Computed values

| crystal | symmetry | system | lab value | theory | result |
|---|---|---|---|---|---|
| MoO3 | R-3, no. 148 | - | MoO3 (molybdite, orthorhombic, Pnma): density = 4.692 g/cm³ (294 K) | r2SCAN+U | mass density 4.42 g/cm³; decomposition energy (negative if stable) 6 meV per atom |
| NaNpO4 | C2/m, no. 12 | - | - | r²SCAN | mass density 6.23 g/cm³; cohesion energy 5.34 eV per atom |
| RbLa3In2Te3 | P3m1, no. 156 | - | - | r2SCAN+rVV10 | mass density 5.83 g/cm³; cohesion energy 4.33 eV per atom; Fermi-level density of states 0.26 per eV per atom |
| V4B11 | Cmmm, no. 65 | no spin | - | r²SCAN | mass density 4.58 g/cm³; cohesion energy 6.26 eV per atom; Fermi-level density of states 0.348 per eV per atom |
| Nb5Te2Br8 | C2/m, no. 12 | - | - | r2SCAN+D4 | mass density 5.84 g/cm³; Fermi-level density of states 0.125 per eV per atom |
| Nb3Cr3N | Fd-3m, no. 227 | - | - | r²SCAN | mass density 7.92 g/cm³; decomposition energy (negative if stable) 107 meV per atom; cohesion energy 5.28 eV per atom; Fermi-level density of states 0.69 per eV per atom |
| TaMoS4 | Pbcm, no. 57 | - | - | r²SCAN | mass density 5.72 g/cm³; cohesion energy 5.31 eV per atom; Fermi-level density of states 0.43 per eV per atom |
| Si3P4 | I-42m, no. 121 | - | - | LAK | mass density 2.52 g/cm³; decomposition energy (negative if stable) 29 meV per atom |